Calculated properties

| Compound | Functional | Remark | Electronic contribution to the dielectric constant | ε(0) |
|---|---|---|---|---|
| a-Ta2O5-Bi2O3 (41 mol% Bi2O3, balance Ta2O5) | r2SCAN+rVV10 | a learned potential made the glass | 4.77 | 27.0 |
| a-Ge22Sb9Se24Te45 | r2SCAN+rVV10 | a learned potential made the glass | 13.2 | 25.5 |
| amorphous Al77Hf17Sr6 oxynitride with 7% N | r2SCAN+rVV10 | a learned potential made the glass | 3.21 | 11.1 |
| amorphous Zr51Hf29Lu12Ti8 oxide | r2SCAN+rVV10 | a learned potential made the glass | 4.64 | 21.8 |
| a-Si0.52Al0.29Zr0.1B0.09OxNy (N/(N+O) = 0.16) | r2SCAN+rVV10 | a learned potential made the glass | 2.91 | 7.32 |
| a-TiO2-Bi2O3 (25 mol% Bi2O3, balance TiO2) | r2SCAN+rVV10 | a learned potential made the glass | 5.54 | 34.7 |
| a-Ge31Se69 | r2SCAN+rVV10 | a learned potential made the glass | 6.23 | 8.93 |
| a-(BaO)0.329(Bi2O3)0.133(SiO2)0.538 | r2SCAN+rVV10 | a learned potential made the glass | 3.22 | 12.9 |
| a-Hf0.83Al0.17O1.915 | r2SCAN+rVV10 | a learned potential made the glass | 4.20 | 18.9 |
| a-Ta2O5-Lu2O3-HfO2 (37.3 mol% Ta2O5 and 21.4 mol% Lu2O3, balance HfO2) | r2SCAN+rVV10 | a learned potential made the glass | 4.22 | 19.3 |
| a-Ga11Ge40Se49 | r2SCAN+rVV10 | a learned potential made the glass | 11.4 | 21.5 |
| amorphous Hf70Y22Sr8 oxide | r2SCAN+rVV10 | a learned potential made the glass | 4.15 | 20.5 |
| a-Sn0.8Ge0.14Zn0.06O1.94 | r2SCAN+rVV10 | a learned potential made the glass | 4.15 | 14.4 |
| a-Si0.94Al0.06O1.97 | r2SCAN+rVV10 | a learned potential made the glass; the cells have voids | 2.14 | 3.89 |
| amorphous Hf oxynitride with 46% N | r2SCAN+rVV10 | a learned potential made the glass | 5.71 | 23.2 |
| amorphous B46H27N27 at 2.363 g/cm³ | r2SCAN+rVV10 | a learned potential made the glass; the glass is under strong stress | 5.97 | 9.75 |
| a-MgO-Al2O3-SiO2 (25 mol% Al2O3 and 12.5 mol% SiO2, balance MgO) | r2SCAN+rVV10 | a learned potential made the glass | 2.76 | 9.26 |
| a-Hf0.85Ta0.09Si0.06O2.045 | r2SCAN+rVV10 | a learned potential made the glass | 4.34 | 20.4 |
| a-Ga12Ge24Se64 | r2SCAN+rVV10 | a learned potential made the glass | 6.35 | 10.7 |
| a-Bi2O3-TeO2 (28.2 mol% Bi2O3, balance TeO2) | r2SCAN+rVV10 | a learned potential made the glass | 4.81 | 27.2 |
| a-Al2O3-P2O5-B2O3 (24 mol% P2O5 and 11 mol% B2O3, balance Al2O3) | r2SCAN+rVV10 | a learned potential made the glass | 2.51 | 6.16 |
| amorphous Si29Ga8Te63 | r2SCAN+rVV10 | a learned potential made the glass | 8.50 | 11.1 |
| a-Hf0.55Si0.34Al0.11OxNy (N/(N+O) = 0.5) | r2SCAN+rVV10 | a learned potential made the glass | 4.74 | 15.7 |
| a-Si0.9Ca0.1O1.9 | r2SCAN+rVV10 | a learned potential made the glass; the cells have voids | 2.22 | 4.57 |